Simulation summary

- monoclinic hafnium dioxide, interstitial B atom (Bᵢ), charge +2, spin 1/2, about C1 symmetry, nucleus: Hf with 7 O at 2.01 to 2.32 Å, 4.5 Å from the atom with the most spin: HSE06 hybrid DFT (remark: this charge is never the stable one; the isotropic part lacks core polarization) hafnium-177 hyperfine interaction tensor eigenvalue closest to zero 23.8 MHz, principal component of A(¹⁷⁷Hf) with the second-largest magnitude 23.9 MHz, ¹⁷⁷Hf principal hyperfine coupling constant (largest in magnitude) 27.1 MHz
- amorphous SiO₂ with 4.1×10¹⁴ OH/cm², reaction Mo(CO)6 → Mo(CO)5* + CO at a full inhibitor layer of butyltrihydroxysilane (bound by Si(nBu)(OH)3 + H* → SiC4H11O2* + H2O; 2.8 per nm²), less one molecule per cell,, 1.45 nm² cell: r2SCAN+rVV10 (remark: an unconfirmed saddle; one patch of a glass that a learned potential made; the slab has a lower form) qB(reacting O, TS) from Bader charge analysis -1.51 e, qB(reacting Mo, TS) from Bader charge analysis 1.46 e, qB(reacting C, TS) from Bader charge analysis 1.15 e
- Cu(111) (clean surface), reaction Hf(OtBu)4 → C16H35HfO4* + H* (by C-H scission; Hf(OtBu)4 = tetrakis(tert-butoxo)hafnium) at a full inhibitor layer of pyridine (bound by pyridine → C5H4N* + ½ H2; 4.7 per nm²), 1.48 nm² cell: optB88-vdW//r2SCAN+rVV10 (remark: not checked against measurements; the inhibitors move aside, over an unknown barrier) ΔE_rxn (separated reactants → adsorbed products) 1.88 eV
- gas-phase reaction HfCp(NEt2)3 → HfCp(NEt2)2 + NEt2: a collision-limit estimate on PBE0-D3(BJ) (remark: not checked against measurements) log10 of an upper bound on the high-pressure rate constant in s⁻¹ at 200 °C -17.4, log10 of an upper bound on the high-pressure rate constant in s⁻¹ at 300 °C -10.7, log10 of an upper bound on the high-pressure rate constant in s⁻¹ at 400 °C -6.0
- gas-phase reaction TiCl3(NHEt) → TiCl3 + NHEt: a collision-limit estimate on r2SCAN-D4//PBE0-D3(BJ) (remark: not checked against measurements) log10 of an upper bound on the high-pressure rate constant in s⁻¹ at 200 °C -17.1, log10 of an upper bound on the high-pressure rate constant in s⁻¹ at 300 °C -10.9, log10 of an upper bound on the high-pressure rate constant in s⁻¹ at 400 °C -6.4
- gaseous TiH2Cl⁻, anion of: chlorodihydridotitanium: ωB97M-V//ωB97X-D3(BJ) spin multiplicity of the ground state 3
- the gas-phase reaction Zr(NMe2)3(OiPr) → Zr(NMe2)3(OH) + propene: transition-state theory on PBE0-D3(BJ) (remark: not checked against measurements) common logarithm of the unimolecular rate coefficient in the high-pressure limit (s⁻¹), 200 °C -16.1, common logarithm of the unimolecular rate coefficient in the high-pressure limit (s⁻¹), 300 °C -10.9, common logarithm of the unimolecular rate coefficient in the high-pressure limit (s⁻¹), 400 °C -7.3
- tetragonal (P42/nmc) HfO2 with Gd on 12.5% of the cation sites and compensating vacancies on 3.12% of the O sites, clamped to the polar phase's (111) plane at +2% biaxial strain, in its own lowest orientation, one quasi-random Hf28Gd4O62 cell: r2SCAN+rVV10 (remark: the tetragonal cell is distorted, and is tetragonal only on average) mass per unit volume 10.011 g/cm^3, effective polar phonon frequency 228 cm⁻¹
- the reaction H2O* + I* → HI* + OH* on Si-terminated hexagonal MoSi2(10-11): harmonic transition-state theory on r2SCAN+rVV10//rev-vdW-DF2 (remark: the same calculation in rev-vdW-DF2 missed its lab check on barriers) common logarithm of the rate constant of the back reaction in s⁻¹ per site, at 300 °C and unit coverages 9.8
- amorphous Y₂Si₂O₇ with one added Ru atom, Fermi level at mid-gap: HSE06 on r2SCAN geometries (remark: not checked against measurements; a learned potential made the glass) most stable charge state 2 e
- amorphous InGaZnO4 of low density (5.24 g/cm³), O atom (bonded to 1 Ga and 2 Zn; 3.04 Å from the defect) at interstitial H (charge -1; as H on metal; nearest metals Zn at 1.6 Å, Zn at 1.7 Å, Ga at 3.0 Å, In at 3.1 Å and Zn at 3.1 Å): r2SCAN meta-GGA (remark: such values missed their lab check; a learned potential made the glass; usually not the lowest form at this charge; includes a lasting rearrangement of the glass; the sign means little, as η is near 1) ¹⁷O quadrupole coupling constant (C_Q) 4.62 MHz, asymmetry parameter η of the electric field gradient tensor 0.92
- β-Ga2O3 (C2/m) with Ge on 8.33% of the Ga sites (3.2×10²¹ cm⁻³), periodic array of neutral dopants, site beside 4 O, at the undoped r2SCAN lattice, site symmetry m, no spin-orbit coupling: TASK on r2SCAN geometries (remark: the same calculation in HSE06 missed its lab check; another form is close in energy, and other methods may prefer it; the Fermi level is uncertain) Fermi level with the valence band maximum set to zero 5.396 eV, shift of the absorption edge to higher energy 1.344 eV
- a-In–Ga–Zn–O with cation ratio In:Ga:Zn = 1:1:4, H atom (of a hydroxyl; nearest O at 0.969 and 2.36 Å; its O has Zn at 1.99 Å (which has 4 O), Zn at 2.03 Å (5 O)) at interstitial H (charge -1; as a hydroxyl; nearest metals Zn at 2.4 Å, Zn at 2.4 Å, Ga at 3.1 Å, In at 3.4 Å and Ga at 3.4 Å): HSE06 on r2SCAN geometries (remark: such values missed their lab check, which had only other elements; a learned potential made the glass; metals trap two of the electrons, and in HSE06 such forms are almost never as stable as charge +1) ²H NMR quadrupolar coupling parameter C_Q 0.295 MHz, asymmetry parameter η of the electric field gradient tensor 0.07
- BN (F-43m), interstitial B, charge 0, spin 1/2, about C2v symmetry, nucleus: B with 4 N at 1.54 to 1.58 Å, 2.43 Å from the atom with the most spin, mean of 2 alike: r2SCAN on HSE06 geometries (remark: in a test radical the isotropic part was over 25% off the all-electron value) a_iso(¹¹B) 3.61 MHz, dipolar hyperfine coupling T of ¹¹B (A∥ = a_iso + 2T) 1.05 MHz
- SiH2(NEt2)2 adsorbed on β-Si3N4(0001) with 6.0 OH and 6.0 NH per nm², coverage 0.67 per nm², intact: r2SCAN+rVV10 (remark: the surface is metastable, as it has a lower form) deformation energy of the substrate 0.30 eV, adsorbate deformation energy 0.19 eV, interaction energy (E_int) of the distorted fragments, adsorbate and surface -1.37 eV, change in nonlocal dispersion energy on adsorption -0.53 eV
- the gas-phase dissociation Ta(SiMe3)F4 → TaF4 + SiMe3: ωB97M-V//ωB97X-D3(BJ) (remark: not checked against measurements) bond dissociation energy at 0 K 2.57 eV
- zinc-blende InP (F-43m), Au on In's site, net spin 3 μB at charge +1 and 2 μB at charge 0: DD-r2SCAN (remark: the spin is unsure; such barriers missed their lab check, and real ones can be far lower) hole capture barrier Eb (classical, CCD, initial charge state q = 0) 0.00 eV, ΔEb for h⁺ capture (Marcus), initial charge state 0 0.00 eV
- Al₂O₃/In-terminated InAs(001), O atom (bonded to 2 Al at 1.73 to 1.77 Å and 1 In at 2.35 Å; 1.3 Å into the amorphous Al2O3 from the interface) in a stack: r2SCAN ΔSCF on HSE06 geometries (remark: atoms' shifts narrowly missed their lab check; one small model of the interface) O 1s binding energy shift relative to the average inside the amorphous Al₂O₃ -0.28 eV
- entrance-channel complex of the gas-phase YCl₃ + Si₂H₆ → Y(SiH₃)Cl₂ + SiH₃Cl silylation, singlet: PBE0-D3(BJ)//ωB97X-D3(BJ) (remark: not checked against measurements) H(298 K) − ΣH(free reactants, 298 K) -46.0 kJ/mol
- gas-phase dissociative electron attachment e⁻ + GaF3(NHMe2) → GaF2(NHMe2)⁻ (as loosely held pieces) + F: PBE0-D3(BJ)//ωB97X-D3(BJ) (remark: not checked against measurements) Eth (thermochemical, 0 K) 3.51 eV
- the reaction Ru(dmbd)(CO)3* + O* → Ru(dmbd)(CO)2* + CO2* on Ru(0001) precovered with 7.5 O per nm², 1.59 nm² cell, dmbd: 2,3-dimethylbutadiene: optB88-vdW//rev-vdW-DF2 (remark: the same calculation in rev-vdW-DF2 missed its lab check on clean surfaces' barriers; the barrier may be too high, as the path starts above the reactants' lowest state; only an estimate, as no saddle converged; the clean surface's cell may differ in width; the clean surface's value is doubtful) ETS(covered) − ETS(clean), both relative to the gas phase 3.08 eV
- bare Cu₂O(111) surface, Cl atom (in Cl3Hf; bonded to Hf, and to Cu of the surface; one of 2 alike) of the adsorbed product of the step HfCl4 → HfCl3* + Cl*, coverage 0.81 per nm²: HSE06 ΔSCF on r2SCAN+rVV10 geometries (remark: not checked against measurements; another termination may be more stable; the surface is metastable, as it has a lower form; the product may have lower forms; less sure, as electrons probably drifted into a level that the hole pulls down) chemical shift ΔEb of the chlorine 2p3/2 binding energy relative to chlorine bonded to hafnium in HfCl₄ vapour -1.96 eV
- mono-F-terminated Si(111), one F per top-layer Si, etch step (*Si)3SiF + H2O(g) + H2O(g) → (*Si)3Si(OH) + HF(g) + H2O(g) (H2O replacing F, with a second H2O as the proton's relay), 1.15 nm² cell: ωB97M-V//r2SCAN+rVV10 (remark: not checked against measurements) total binding energy of the two co-adsorbed molecules before reaction (negative if bound) -0.73 eV, reaction energy from the separated reactants to the separated products 0.26 eV, energy change from the separated reactants to the products as adsorbed, desorption not included -0.61 eV, desorption energy of the two gaseous products together 0.87 eV
- coherent epitaxial Rh film on Zr(0001): RPBE (remark: the same calculation in r2SCAN+rVV10 missed its lab check on wetting; the slab's magnetism may be an artefact) formation energy per atom of monolayer 1 relative to the unstrained bulk metal (negative = wetting) -0.84 eV, layer-resolved formation energy per atom, ML 2, relative to unstrained bulk metal 1.34 eV, layer-resolved formation energy per atom, ML 3, relative to unstrained bulk metal 0.40 eV, surface energy change Δγ at 1 ML, with the film metal referenced to its bulk -1.47 J m⁻², Eb per atom at 1 ML vs. free atoms (positive = bound) 5.83 eV, energy per atom to bury the first monolayer beneath the top substrate layer -0.08 eV